Simulation summary

attack by water, facilitated by aqueous H2PO4⁻, that cleaves the Si–N linkage of a Si(NH2)3-N(SiH3)2 cluster representing silicon nitride, plus 3 explicit H2O, etchant conc. 1 M, proceeding associatively by PBE0-D3(BJ)/SMD//B3LYP-D4 (remark: this method missed its lab check; the change with temperature is unreliable; another of the molecules may react from a side branch more easily; a lower path may exist; ωB97M-V's Si-N barriers are far below those from measured etch rates) → log10 of the Eyring rate per bond in s⁻¹ (80 °C, 1 mol/L of etchant) 4.5, log10 of the Eyring rate per bond in s⁻¹ (160 °C, 1 mol/L of etchant) 4.3
pseudomorphic Si0.5Ge0.5 on Si(001), Si vacancy (charge -2; 3.4 Å into the Si from the interface; nearest its centre are Si at 1.2 Å, Si at 2.1 Å and Si at 2.1 Å) in a stack by PBEsol on HSE06 geometries (remark: atoms' shifts narrowly missed their lab check; one small model of the interface) → initial-state Si 2p binding-energy shift caused by the defect (one atom 3.7 Å from the defect's centre) -0.30 eV, initial-state Si 2p binding-energy shift caused by the defect (mean over 3 atoms 3.8 Å from the defect's centre) -0.53 eV, initial-state Si 2p binding-energy shift caused by the defect (mean over 3 atoms 3.9 Å from the defect's centre) -0.54 eV, initial-state Si 2p binding-energy shift caused by the defect (one atom 4.4 Å from the defect's centre) -0.37 eV
amorphous In-Zn oxide (In:Zn = 1:1), Zn atom (bonded to 4 O; 3.26 Å from the defect) at interstitial H (charge -1; as a hydroxyl; nearest metals In at 2.2 Å, Zn at 2.3 Å, Zn at 2.3 Å, Zn at 2.5 Å and Zn at 2.8 Å) by LAK on r²SCAN geometries (remark: such values missed their lab check; a learned potential made the glass; it may ionize in a larger cell; metals trap two of the electrons, and in HSE06 such forms are almost never as stable as charge +1) → quadrupole coupling C_Q of ⁶⁷Zn 22.5 MHz
PdSi in Pnma, #62, rearranged defect that replaces one Pd with C by PBEsol + defect scattering theory (remark: not checked against measurements; less reliable, as a host atom has left its site) → residual resistivity in the dilute limit (averaged over directions) 34.4 μΩ cm per at.%
(0001) face of hexagonal-phase La2O3 after hydroxylation, with OH at an areal density of 10.0 nm⁻², surface O atom (bonded to H and 2 La; accepting an H bond from N; 0.1 Å above the adsorbate-free surface's top heavy atom) beside intact adsorbed aniline, surface concentration Γ = 0.83 nm⁻² by r²SCAN ΔSCF on r²SCAN+rVV10 geometries (remark: its lab check passed, but had no case like this; one of several forms of this termination; the surface is metastable, as it has a lower form; the substrate's O line converged slowly; a bond of the surface opens; a little less sure, as it converged slowly) → core-level O 1s binding-energy shift (relative to the substrate's own line) 2.46 eV, final-state (screening) part of the O 1s shift (relative to the substrate's own line) 1.44 eV
reaction WH2Cp2* + O* → WH2(Cp)* + cyclo[CH(O)CHCHCHCH]* on W(110) by r²SCAN+rVV10//rev-vdW-DF2 (remark: the same calculation in rev-vdW-DF2 missed its lab check; an adsorbate's ring lies on the surface, and has nearly left its metal; the saddle is only one stage's, and another may be higher; a lower path, on which other bonds change too, may exist; DFT didn't follow the whole path) → activation barrier from the separately adsorbed reactants 2.42 eV
gas-phase silylation Pt(CH3)3Cp + SiH4 → Pt(SiH3)(CH3)3 + CpH by ωB97X-D3(BJ) (remark: a species has a lower, rearranged form) → reaction entropy at 298 K and 1 bar 43.0 J/(mol K)
InGaZnO4 in a low-density amorphous state at 5.53 g/cm³, O atom (bonded to 2 In and 2 Zn; to 2 In and 1 Zn without the defect; 3.70 Å from the defect) at interstitial H (charge +1; as a hydroxyl; nearest metals Ga at 2.3 Å, Zn at 2.3 Å, Zn at 2.7 Å, Ga at 2.8 Å and In at 3.0 Å) by DFT-r2SCAN (remark: not checked against measurements; a learned potential made the glass; without the cell's charged background, about 0.2 eV higher per unit of positive charge; with the core hole its sign may differ) → initial-state O 1s binding-energy shift (relative to its element's mean in the defect-free film) 0.65 eV, initial-state O 1s binding-energy shift (relative to the same atom without the defect) 1.06 eV
TiSi2 in Fddd, #70, substrate-free layer, 1.24 nm thick, parallel to the (111) plane, shortest axis a, longest axis c, slab of 20 atomic planes terminated by Si on both sides, cut 0.28 Å above the next Si plane, top face carrying an ordered Cl layer at 4.4 atoms nm⁻², at 300 K with current in the [10-1] direction by DFT-r2SCAN (remark: not checked against measurements; for the clean film: partly reconstructed from the ideal cut) → ratio to the clean film's ballistic conductance (along the same crystal direction) 0.960
WSi2 in I4/mmm, Fe on W's site, rich limits set by the pure elements or spontaneous vacancies, ignoring other compounds by DFT-r2SCAN (remark: not checked against measurements; may not be converged with the cell's size) → solution energy (W-rich, Fe from bulk Fe) 1.29 eV, solution energy (Si-rich, Fe from bulk Fe) 0.35 eV
amorphous InGaO_x (In/Ga = 1/2), In atom (bonded to 5 O; 3.69 Å from the defect) at an O vacancy holding one H (charge -1; as H on metal; the missing O was bonded to 2 In and 2 Ga; nearest metals In at 1.8 Å, Ga at 2.0 Å, In at 2.1 Å, Ga at 2.5 Å and Ga at 3.7 Å) by HSE06 on r²SCAN geometries (remark: such values missed their lab check, which had only other elements; a learned potential made the glass; metals trap two of the electrons, and in HSE06 such forms are almost never as stable as charge +1) → quadrupole coupling C_Q of ¹¹⁵In 188 MHz
amorphous In-Ga-Zn oxide (In:Ga:Zn = 2:3:1), O atom (bonded to 1 In, 2 Ga and 1 Zn at 1.98 to 2.12 Å), defect-free, quenched sample 6 by r²SCAN with semicore states (remark: such values missed their lab check; a learned potential made the glass) → quadrupole coupling C_Q of ¹⁷O -1.36 MHz
the reaction NiH(tmeda)Cl* → Ni(tmeda)Cl* + H* on Al-terminated NiAl(100), tmeda: tetramethylethylenediamine by harmonic transition-state theory on r²SCAN+rVV10//rev-vdW-DF2 (remark: the same calculation in rev-vdW-DF2 missed its lab check on barriers) → log10 of the forward rate constant in s⁻¹ (200 °C) 7.3, log10 of the forward rate constant in s⁻¹ (300 °C) 8.4, log10 of the forward rate constant in s⁻¹ (400 °C) 9.2, log10 of the backward rate constant in s⁻¹ (300 °C, per site at unit coverages) 9.7
β-Si3N4(0001) surface with 6.0 NH2 and 6.0 NH groups per nm², Sb atom (in C4H10O2Sb; bonded to 2 O, and to N of the surface) of the adsorbed product of the step N-H* + Sb(OEt)3 → N-Sb(OEt)2* + EtOH, surface concentration Γ = 0.67 nm⁻² by r²SCAN ΔSCF on r²SCAN+rVV10 geometries (remark: its lab check passed, but had no case like this; its calibration, in a metal, may not carry over; the product may have lower forms; less sure, as electrons probably drifted into a level that the hole pulls down) → core-level Sb 3d5/2 binding energy (from the vacuum level of the adsorbate-free surface, calibrated to one measured line) 534.04 eV
slab of GaN with SiO2-covered polar faces, O atom (bonded to 1 Si at 1.60 Å and 1 Ga at 1.80 Å with an angle of 119°; 5.8 Å from the defect's centre; 1.1 Å into the amorphous SiO2 from the interface at the Ga face (0001) of GaN) at an O vacancy with added H (charge +1; 0.9 Å into the amorphous SiO2 from the interface at the Ga face (0001) of GaN) in a stack by PBEsol ΔSCF on HSE06 geometries (remark: atoms' shifts narrowly missed their lab check; one small model of the interface) → core-level O 1s binding-energy shift (relative to the mean line inside the amorphous SiO2 without the defect) -1.20 eV, initial-state part of the O 1s shift (relative to the mean line inside the amorphous SiO2 without the defect) -0.28 eV, final-state (screening) part of the O 1s shift (relative to the mean line inside the amorphous SiO2 without the defect) -0.92 eV
the second transition state in the aqueous cleavage of the Sn-O bond of Sn(OH)3-OSn(OH)3 (a cluster model of SnO2) by F⁻, 3 further explicit waters, etchant at 1 mol/L, a path on which the metal first binds the new group; at this point: Sn-O breaks by B3LYP-D4/C-PCM → Sn-O distance (bond to the leaving group) 3.182 Å, magnitude of the imaginary frequency 51 cm-1